We ran HSE06 (partly with r²SCAN force constants) + T-matrix and Boltzmann transport on a nitrogen-for-carbon substitution (N$_\text{C}$) in 3C-SiC (q = +1, defect density 1×10²⁰ cm⁻³, without phonon-carrier scattering) (remark: the same calculation in r2SCAN missed its lab check on dopants that give free carriers; the change in the bonds probably reaches beyond the atoms calculated) and found that its average defect scattering rate of 2 THz phonons from mass contrast alone is 0.00033 ns⁻¹, its average defect scattering rate of 3 THz phonons from mass contrast alone is 0.0017 ns⁻¹, its average defect scattering rate of 4 THz phonons from mass contrast alone is 0.0058 ns⁻¹, its average defect scattering rate of 6 THz phonons from mass contrast alone is 0.035 ns⁻¹, its average defect scattering rate of 8 THz phonons from mass contrast alone is 0.16 ns⁻¹ and its average defect scattering rate of 12 THz phonons from mass contrast alone is 0.23 ns⁻¹.
We ran PBEsol (partly with r²SCAN force constants) + T-matrix and Boltzmann transport on substitutional Mn in cubic diamond (C) (charge +1, 2 unpaired electrons, no free-carrier scattering, 1e20 defects/cm³) (remark: the same calculation in r2SCAN missed its lab check on dopants that give free carriers; leaves out scattering by the defect's spin or reorientation; from a small supercell, whose images affect the defect strongly) and found that its average defect scattering rate of 4 THz phonons from mass contrast alone is 0.72 ns⁻¹, its average defect scattering rate of 6 THz phonons from mass contrast alone is 5.4 ns⁻¹, its average defect scattering rate of 8 THz phonons from mass contrast alone is 35 ns⁻¹, its average defect scattering rate of 12 THz phonons from mass contrast alone is 330 ns⁻¹, its average defect scattering rate of 16 THz phonons from mass contrast alone is 84 ns⁻¹ and its average defect scattering rate of 24 THz phonons from mass contrast alone is 76 ns⁻¹.
We ran r²SCAN + T-matrix and Boltzmann transport on a calcium-for-silicon substitution (Ca$_\text{Si}$) in β-Si$_3$N$_4$ in No. 176 (q = -2, defect density 1×10²⁰ cm⁻³, without phonon-carrier scattering) (remark: this method missed its lab check on dopants that give free carriers; this method makes the pure crystal's conductivity far too high) and found that its average defect scattering rate of 2 THz phonons from mass contrast alone is 0.024 ns⁻¹, its average defect scattering rate of 3 THz phonons from mass contrast alone is 0.17 ns⁻¹, its average defect scattering rate of 4 THz phonons from mass contrast alone is 0.46 ns⁻¹, its average defect scattering rate of 6 THz phonons from mass contrast alone is 3.8 ns⁻¹, its average defect scattering rate of 8 THz phonons from mass contrast alone is 11 ns⁻¹ and its average defect scattering rate of 12 THz phonons from mass contrast alone is 11 ns⁻¹.
When Be on Ga's site in β-Ga2O3 in C2/m (tetrahedral Ga site, charge -1, no free-carrier scattering, 1e20 defects/cm³) is calculated with HSE06 (partly with r²SCAN force constants) + T-matrix and Boltzmann transport (remark: the same calculation in r2SCAN missed its lab check on dopants that give free carriers; the change in the bonds probably reaches beyond the atoms calculated), the average defect scattering rate of 1.5 THz phonons from mass contrast alone is 0.27 ns⁻¹, the average defect scattering rate of 2 THz phonons from mass contrast alone is 0.95 ns⁻¹, the average defect scattering rate of 3 THz phonons from mass contrast alone is 3.7 ns⁻¹, the average defect scattering rate of 4 THz phonons from mass contrast alone is 15 ns⁻¹ and the average defect scattering rate of 6 THz phonons from mass contrast alone is 50 ns⁻¹.
When a lanthanum-for-indium substitution (La$_\text{In}$) in InP (neutral charge state, defect density 1×10²⁰ cm⁻³) is calculated with r²SCAN + T-matrix and Boltzmann transport (remark: this method missed its lab check), the average defect scattering rate of 0.5 THz phonons from mass contrast alone is 0.0024 ns⁻¹, the average defect scattering rate of 1 THz phonons from mass contrast alone is 0.060 ns⁻¹, the average defect scattering rate of 1.5 THz phonons from mass contrast alone is 0.92 ns⁻¹, the average defect scattering rate of 2 THz phonons from mass contrast alone is 4.9 ns⁻¹ and the average defect scattering rate of 3 THz phonons from mass contrast alone is 3.2 ns⁻¹.
When Mn on Si's site in zinc-blende GeSi in F-43m (ordered model, neutral, 3 unpaired electrons, 1e20 defects/cm³) is calculated with r²SCAN + T-matrix and Boltzmann transport (remark: this method missed its lab check; leaves out scattering by the defect's spin or reorientation; rough, as its electronic state depends on the k-points; the real, disordered material conducts heat much less well; sensitive to a small gap between the defect's levels), the average defect scattering rate of 0.5 THz phonons from mass contrast alone is 0.0013 ns⁻¹, the average defect scattering rate of 1 THz phonons from mass contrast alone is 0.023 ns⁻¹, the average defect scattering rate of 1.5 THz phonons from mass contrast alone is 0.14 ns⁻¹, the average defect scattering rate of 2 THz phonons from mass contrast alone is 0.69 ns⁻¹, the average defect scattering rate of 3 THz phonons from mass contrast alone is 8.2 ns⁻¹ and the average defect scattering rate of 4 THz phonons from mass contrast alone is 5.1 ns⁻¹.
When a niobium-for-tin substitution (Nb$_\text{Sn}$) in rutile SnO$_2$ in No. 136 (q = +1, defect density 1×10²⁰ cm⁻³, without phonon-carrier scattering) is calculated with HSE06 (partly with r²SCAN force constants) + T-matrix and Boltzmann transport (remark: the same calculation in r2SCAN missed its lab check on dopants that give free carriers; the change in the bonds probably reaches beyond the atoms calculated), the average defect scattering rate of 1.5 THz phonons from mass contrast alone is 0.038 ns⁻¹, the average defect scattering rate of 2 THz phonons from mass contrast alone is 0.14 ns⁻¹, the average defect scattering rate of 3 THz phonons from mass contrast alone is 1.1 ns⁻¹, the average defect scattering rate of 4 THz phonons from mass contrast alone is 6.9 ns⁻¹, the average defect scattering rate of 6 THz phonons from mass contrast alone is 9.7 ns⁻¹ and the average defect scattering rate of 8 THz phonons from mass contrast alone is 5.5 ns⁻¹.
When substitutional nitrogen (N$_\text{Si}$) in Si (neutral, off-center N, 1 unpaired electron, defect concentration 1×10²⁰ cm⁻³) is calculated with r²SCAN + T-matrix and Boltzmann transport (remark: this method missed its lab check; leaves out scattering by the defect's spin or reorientation), the average defect scattering rate of 1 THz phonons from mass contrast alone is 0.0065 ns⁻¹, the average defect scattering rate of 1.5 THz phonons from mass contrast alone is 0.034 ns⁻¹, the average defect scattering rate of 2 THz phonons from mass contrast alone is 0.11 ns⁻¹, the average defect scattering rate of 3 THz phonons from mass contrast alone is 0.75 ns⁻¹, the average defect scattering rate of 4 THz phonons from mass contrast alone is 4.6 ns⁻¹ and the average defect scattering rate of 6 THz phonons from mass contrast alone is 17 ns⁻¹.
When Ta on Al's site in wurtzite AlN in P63mc (charge +2, no free-carrier scattering, 1e20 defects/cm³) is calculated with HSE06 (partly with r²SCAN force constants) + T-matrix and Boltzmann transport (remark: the same calculation in r2SCAN missed its lab check on dopants that give free carriers), the average defect scattering rate of 2 THz phonons from mass contrast alone is 7.0 ns⁻¹, the average defect scattering rate of 3 THz phonons from mass contrast alone is 120 ns⁻¹, the average defect scattering rate of 4 THz phonons from mass contrast alone is 540 ns⁻¹, the average defect scattering rate of 6 THz phonons from mass contrast alone is 88 ns⁻¹, the average defect scattering rate of 8 THz phonons from mass contrast alone is 58 ns⁻¹ and the average defect scattering rate of 12 THz phonons from mass contrast alone is 76 ns⁻¹.
We ran r²SCAN + T-matrix and Boltzmann transport on Zr on Zn's site in wurtzite ZnO in P63mc (charge +2, no free-carrier scattering, 1e20 defects/cm³) (remark: this method missed its lab check on dopants that give free carriers; the change in the bonds probably reaches beyond the atoms calculated; the longest shear waves are probably too slow) and found that its average defect scattering rate of 0.5 THz phonons from mass contrast alone is 0.0020 ns⁻¹ and its average defect scattering rate of 1 THz phonons from mass contrast alone is 0.032 ns⁻¹.
When a hydrogen-for-arsenic substitution (H$_\text{As}$) in AlAs (neutral, off-site H, vacancy–interstitial-like, defect concentration 1×10²⁰ cm⁻³) is calculated with HSE06 (partly with r²SCAN force constants) + T-matrix and Boltzmann transport (remark: the same calculation in r2SCAN missed its lab check), the average defect scattering rate of 0.5 THz phonons from mass contrast alone is 0.015 ns⁻¹, the average defect scattering rate of 1 THz phonons from mass contrast alone is 0.23 ns⁻¹, the average defect scattering rate of 1.5 THz phonons from mass contrast alone is 1.2 ns⁻¹, the average defect scattering rate of 2 THz phonons from mass contrast alone is 3.8 ns⁻¹, the average defect scattering rate of 3 THz phonons from mass contrast alone is 23 ns⁻¹ and the average defect scattering rate of 4 THz phonons from mass contrast alone is 71 ns⁻¹.
We ran PBEsol (partly with r²SCAN force constants) + T-matrix and Boltzmann transport on a chlorine-for-oxygen substitution (Cl$_\text{O}$) in alpha-Al$_2$O$_3$ in No. 167 (q = +1, defect density 1×10²⁰ cm⁻³, without phonon-carrier scattering) (remark: the same calculation in r2SCAN missed its lab check on dopants that give free carriers) and found that its average defect scattering rate of 2 THz phonons from mass contrast alone is 0.043 ns⁻¹, its average defect scattering rate of 3 THz phonons from mass contrast alone is 0.24 ns⁻¹, its average defect scattering rate of 4 THz phonons from mass contrast alone is 0.88 ns⁻¹, its average defect scattering rate of 6 THz phonons from mass contrast alone is 8.8 ns⁻¹, its average defect scattering rate of 8 THz phonons from mass contrast alone is 25 ns⁻¹ and its average defect scattering rate of 12 THz phonons from mass contrast alone is 29 ns⁻¹.
When substitutional indium (In$_\text{Ge}$) in Ge (q = -1, defect density 1×10²⁰ cm⁻³, without phonon-carrier scattering) is calculated with PBEsol (partly with r²SCAN force constants) + T-matrix and Boltzmann transport (remark: the same calculation in r2SCAN missed its lab check on dopants that give free carriers; the host's gap nearly or wholly closes in this functional), the average defect scattering rate of 0.5 THz phonons from mass contrast alone is 0.0049 ns⁻¹, the average defect scattering rate of 1 THz phonons from mass contrast alone is 0.10 ns⁻¹, the average defect scattering rate of 1.5 THz phonons from mass contrast alone is 1.3 ns⁻¹, the average defect scattering rate of 2 THz phonons from mass contrast alone is 9.6 ns⁻¹, the average defect scattering rate of 3 THz phonons from mass contrast alone is 6.6 ns⁻¹ and the average defect scattering rate of 4 THz phonons from mass contrast alone is 2.5 ns⁻¹.
When Hf on Zn's site in ZnInGaO4 in R3m (ordered model, charge +2, no free-carrier scattering, 1e20 defects/cm³) is calculated with HSE06 (partly with r²SCAN force constants) + T-matrix and Boltzmann transport (remark: the same calculation in r2SCAN missed its lab check on dopants that give free carriers; the real, disordered material conducts heat much less well), the average defect scattering rate of 0.5 THz phonons from mass contrast alone is 0.015 ns⁻¹, the average defect scattering rate of 1 THz phonons from mass contrast alone is 0.31 ns⁻¹, the average defect scattering rate of 1.5 THz phonons from mass contrast alone is 2.5 ns⁻¹, the average defect scattering rate of 2 THz phonons from mass contrast alone is 24 ns⁻¹, the average defect scattering rate of 3 THz phonons from mass contrast alone is 40 ns⁻¹ and the average defect scattering rate of 4 THz phonons from mass contrast alone is 47 ns⁻¹.
We ran PBEsol (partly with r²SCAN force constants) + T-matrix and Boltzmann transport on an oxygen-for-arsenic substitution (O$_\text{As}$) in GaAs (off-centre O configuration, q = -1, n$_{def}$ = 1 × 10^20 cm^-3, phonon–electron scattering omitted) (remark: the same calculation in r2SCAN missed its lab check on dopants that give free carriers; from a small supercell, whose images affect the defect strongly; rough, as an atom is too loosely held to be harmonic) and found that its average defect scattering rate of 0.5 THz phonons from mass contrast alone is 0.0093 ns⁻¹, its average defect scattering rate of 1 THz phonons from mass contrast alone is 0.16 ns⁻¹, its average defect scattering rate of 1.5 THz phonons from mass contrast alone is 1.1 ns⁻¹, its average defect scattering rate of 2 THz phonons from mass contrast alone is 5.6 ns⁻¹, its average defect scattering rate of 3 THz phonons from mass contrast alone is 23 ns⁻¹ and its average defect scattering rate of 4 THz phonons from mass contrast alone is 6.6 ns⁻¹.
We ran PBEsol (partly with r²SCAN force constants) + T-matrix and Boltzmann transport on a tin-for-antimony substitution (Sn$_\text{Sb}$) in AlSb (q = -1, defect density 1×10²⁰ cm⁻³, without phonon-carrier scattering) (remark: the same calculation in r2SCAN missed its lab check on dopants that give free carriers; the change in the bonds probably reaches beyond the atoms calculated) and found that its average defect scattering rate of 0.5 THz phonons from mass contrast alone is 5.3e-05 ns⁻¹, its average defect scattering rate of 1 THz phonons from mass contrast alone is 0.0012 ns⁻¹, its average defect scattering rate of 1.5 THz phonons from mass contrast alone is 0.019 ns⁻¹, its average defect scattering rate of 2 THz phonons from mass contrast alone is 0.069 ns⁻¹ and its average defect scattering rate of 3 THz phonons from mass contrast alone is 0.039 ns⁻¹.
We ran r²SCAN + T-matrix and Boltzmann transport on a boron-for-indium substitution (B$_\text{In}$) in InAs (neutral charge state, defect density 1×10²⁰ cm⁻³) (remark: this method missed its lab check; the host's gap nearly or wholly closes in this functional) and found that its average defect scattering rate of 0.5 THz phonons from mass contrast alone is 0.049 ns⁻¹, its average defect scattering rate of 1 THz phonons from mass contrast alone is 0.97 ns⁻¹, its average defect scattering rate of 1.5 THz phonons from mass contrast alone is 8.7 ns⁻¹ and its average defect scattering rate of 2 THz phonons from mass contrast alone is 47 ns⁻¹.
When a platinum-for-magnesium substitution (Pt$_\text{Mg}$) in MgO (charge q = 0, 2S = 2, n$_{def}$ = 1×10²⁰ cm⁻³) is calculated with PBEsol (partly with r²SCAN force constants) + T-matrix and Boltzmann transport (remark: the same calculation in r2SCAN missed its lab check; leaves out scattering by the defect's spin or reorientation), the average defect scattering rate of 2 THz phonons from mass contrast alone is 14 ns⁻¹, the average defect scattering rate of 3 THz phonons from mass contrast alone is 600 ns⁻¹, the average defect scattering rate of 4 THz phonons from mass contrast alone is 150 ns⁻¹, the average defect scattering rate of 6 THz phonons from mass contrast alone is 44 ns⁻¹, the average defect scattering rate of 8 THz phonons from mass contrast alone is 25 ns⁻¹ and the average defect scattering rate of 12 THz phonons from mass contrast alone is 20 ns⁻¹.
We ran HSE06 (partly with r²SCAN force constants) + T-matrix and Boltzmann transport on Cl on P's site in zinc-blende BP in F-43m (charge +2, no free-carrier scattering, 1e20 defects/cm³) (remark: the same calculation in r2SCAN missed its lab check on dopants that give free carriers; from a small supercell, whose images affect the defect strongly) and found that its average defect scattering rate of 1.5 THz phonons from mass contrast alone is 0.00071 ns⁻¹, its average defect scattering rate of 2 THz phonons from mass contrast alone is 0.0023 ns⁻¹, its average defect scattering rate of 3 THz phonons from mass contrast alone is 0.013 ns⁻¹, its average defect scattering rate of 4 THz phonons from mass contrast alone is 0.047 ns⁻¹, its average defect scattering rate of 6 THz phonons from mass contrast alone is 0.43 ns⁻¹ and its average defect scattering rate of 8 THz phonons from mass contrast alone is 2.4 ns⁻¹.
We ran PBEsol (partly with r²SCAN force constants) + T-matrix and Boltzmann transport on a carbon-for-gallium substitution (C$_\text{Ga}$) in GaSb (q = +1, defect density 1×10²⁰ cm⁻³, without phonon-carrier scattering) (remark: the same calculation in r2SCAN missed its lab check on dopants that give free carriers; the host's gap nearly or wholly closes in this functional; sensitive to a small gap between the defect's levels) and found that its average defect scattering rate of 0.5 THz phonons from mass contrast alone is 0.015 ns⁻¹, its average defect scattering rate of 1 THz phonons from mass contrast alone is 0.33 ns⁻¹, its average defect scattering rate of 1.5 THz phonons from mass contrast alone is 4.9 ns⁻¹, its average defect scattering rate of 2 THz phonons from mass contrast alone is 15 ns⁻¹ and its average defect scattering rate of 3 THz phonons from mass contrast alone is 2.5 ns⁻¹.
When a zinc-for-indium substitution (Zn$_\text{In}$) in InN (q = -1, defect density 1×10²⁰ cm⁻³, without phonon-carrier scattering) is calculated with PBEsol (partly with r²SCAN force constants) + T-matrix and Boltzmann transport (remark: the same calculation in r2SCAN missed its lab check on dopants that give free carriers; the host's gap nearly or wholly closes in this functional), the average defect scattering rate of 0.5 THz phonons from mass contrast alone is 0.0039 ns⁻¹, the average defect scattering rate of 1 THz phonons from mass contrast alone is 0.062 ns⁻¹, the average defect scattering rate of 1.5 THz phonons from mass contrast alone is 0.31 ns⁻¹, the average defect scattering rate of 2 THz phonons from mass contrast alone is 1.1 ns⁻¹, the average defect scattering rate of 3 THz phonons from mass contrast alone is 11 ns⁻¹ and the average defect scattering rate of 4 THz phonons from mass contrast alone is 26 ns⁻¹.
When a fluorine-for-nitrogen substitution (F$_\text{N}$) in c-BN (1 × 10²⁰ cm⁻³ defects in the +1 charge state, 1 unpaired electron each, excluding scattering by free carriers) is calculated with r²SCAN + T-matrix and Boltzmann transport (remark: this method missed its lab check on dopants that give free carriers; leaves out scattering by the defect's spin or reorientation; rough, as an atom is too loosely held to be harmonic), the average defect scattering rate of 3 THz phonons from mass contrast alone is 0.0036 ns⁻¹, the average defect scattering rate of 4 THz phonons from mass contrast alone is 0.012 ns⁻¹, the average defect scattering rate of 6 THz phonons from mass contrast alone is 0.065 ns⁻¹, the average defect scattering rate of 8 THz phonons from mass contrast alone is 0.23 ns⁻¹, the average defect scattering rate of 12 THz phonons from mass contrast alone is 1.8 ns⁻¹ and the average defect scattering rate of 16 THz phonons from mass contrast alone is 9.0 ns⁻¹.
When a carbon-for-beryllium substitution (C$_\text{Be}$) in wurtzite BeO (q = +2, defect density 1×10²⁰ cm⁻³, without phonon-carrier scattering) is calculated with HSE06 (partly with r²SCAN force constants) + T-matrix and Boltzmann transport (remark: the same calculation in r2SCAN missed its lab check on dopants that give free carriers), the average defect scattering rate of 3 THz phonons from mass contrast alone is 0.0052 ns⁻¹, the average defect scattering rate of 4 THz phonons from mass contrast alone is 0.017 ns⁻¹, the average defect scattering rate of 6 THz phonons from mass contrast alone is 0.097 ns⁻¹, the average defect scattering rate of 8 THz phonons from mass contrast alone is 0.38 ns⁻¹, the average defect scattering rate of 12 THz phonons from mass contrast alone is 3.1 ns⁻¹ and the average defect scattering rate of 16 THz phonons from mass contrast alone is 3.2 ns⁻¹.